Simulation summary

PET-OMat-S (machine-learned potential) predicts that cubic K3BiTe4 (space group I-43m) has an energy of formation of -0.62 eV/atom.
PET-OMAD-S (machine-learned potential) gives L12 NbIr3 an energy of formation of -0.60 eV/atom.
optB88-vdW gives monoclinic Pb4Hg2Se4TeS (space group Cm) an energy of formation of -0.33 eV/atom.
r2SCAN+D3(BJ) predicts that monoclinic Ca3Ga2As4 (space group C2/c) has an energy of formation of -1.05 eV/atom.
r2SCAN gives trigonal SrOsIrSe6 (space group P312) (remark: doubtful: it relaxed to a cell whose proportions differ from the given one's by over 8%) an energy of formation of -0.49 eV/atom.
LDA gives orthorhombic Sn5GeC4 (space group Imm2) an energy of formation of 0.84 eV/atom.
PET-OMat-S (machine-learned potential) predicts that tetragonal Y4Ti4Si3Ge (space group I4mm) has an energy of formation of -0.69 eV/atom.
r2SCAN predicts that Nb3V3Ir2 (space group R32) has an energy of formation of -0.48 eV/atom.
RPA@PBEsol predicts that WC-type MoN (remark: doubtful: it includes the strain energy of another functional's geometry) has an energy of formation of -0.28 eV/atom. Experiment gives MoN (phase not stated) a formation enthalpy of -70 kJ/mol.
HSE06 predicts that tetragonal Hf2SnSb3 (space group P-4m2) has an energy of formation of -0.46 eV/atom.
PBEsol gives SeO2 (space group Ima2) (remark: doubtful) an energy of formation of -0.70 eV/atom. When SeO2 (P42/mbc) is measured, the formation enthalpy is -56.33 kcal/mol (298 K).
RPA@r2SCAN gives FeAuF6 (space group R-3) an energy of formation of -1.57 eV/atom.